First-principles data

Calculations on KScSn₂O₆ (No. 38) with PBEsol yield a reciprocal of the direction-averaged inverse hole effective mass of 1.559 m₀.
Calculations on a nanosheet of ordered W₀.₂₅Mo₀.₇₅S₂ (uniaxial strain ε_xx = +3%, x ∥ shortest lattice vector) with r2SCAN yield a reciprocal of the direction-averaged inverse hole effective mass of 1.993 m₀, an E_strained − E_unstrained of 9.983 meV per atom and a uniaxial stress as force per unit width (positive for tension) of 3.610 N/m.
With PBE+D3(BJ), we obtain for LuGa₃O₆ (No. 8) a reciprocal of the direction-averaged inverse hole effective mass of 0.972 m₀.
Calculations on monoclinic aluminum niobate (No. 12) (+1% [001] uniaxial strain) with PBEsol yield a reciprocal of the direction-averaged inverse hole effective mass of 2.822 m₀, an E_strained − E_unstrained of 0.864 meV per atom and a σ (uniaxial, tension positive) of 2.443 GPa.